{"formula": "Fe2 Ge3 Sc3", "sg": "Cmcm, No. 63", "xc": "r2SCAN meta-GGA", "remark": "With all its spins parallel, the crystal lies 26 meV per spin above this order in r2SCAN, which is far less than in the model. So its spins don't follow the model, and none of these values can be relied on", "Weiss constant θ [K]": -179, "max. magnon speed [km/s]": 58}
{"formula": "F12 Fr2 Mo3 Tl1", "sg": "R-3m, No. 166", "xc": "r2SCAN+U", "Weiss constant θ [K]": -16}
{"formula": "Cl10 Cu4 K4 O1", "sg": "C2/c, No. 15", "xc": "r2SCAN+U", "Weiss constant θ [K]": -53}
{"formula": "Cu3 F4 H2 O2", "sg": "P21/c, No. 14", "xc": "r2SCAN+U", "Weiss constant θ [K]": -16}
{"formula": "MnScInTe3", "sg": "P21/m", "xc": "r2SCAN meta-GGA", "Weiss constant θ [K]": -857}
{"formula": "Br7 Fe1 Te1", "sg": "P1, No. 1", "xc": "r2SCAN+U+rVV10", "Weiss constant θ [K]": -20}
{"formula": "Pb3Mn3(TeO6)(PO4)2", "sg": "P321", "xc": "r2SCAN+U", "Weiss constant θ [K]": -17}
{"formula": "Cr1 F4 Ga1", "sg": "C2/c, No. 15", "xc": "r2SCAN+U", "Weiss constant θ [K]": -14}
{"formula": "Co3PtAl4", "sg": "P4/mmm", "xc": "r2SCAN meta-GGA", "Weiss constant θ [K]": 176}
{"formula": "ScZrV2O6", "sg": "P1", "xc": "r2SCAN+U", "Weiss constant θ [K]": -3.5}
{"formula": "gillespite (BaFeSi4O10)", "xc": "r2SCAN+U", "Weiss constant θ [K]": 0.028}
{"formula": "LaGd3Cr4O12", "sg": "Pm", "xc": "r2SCAN meta-GGA", "Weiss constant θ [K]": -79}
{"formula": "Ca2 Fe2 N1 P2", "sg": "C2/m, No. 12", "xc": "r2SCAN meta-GGA", "Weiss constant θ [K]": -1470}
{"formula": "Cu1 K2 O8 Se2", "sg": "P-1, No. 2", "xc": "r2SCAN+U", "Weiss constant θ [K]": 0.45}
{"formula": "Cl6 Cs1 Nb1 Tl1", "sg": "C2/c, No. 15", "xc": "r2SCAN+rVV10", "Weiss constant θ [K]": 5.8}
{"formula": "Ba3 Cu1 O9 Ta2", "sg": "C2/m, No. 12", "xc": "r2SCAN+U", "Weiss constant θ [K]": -5.8}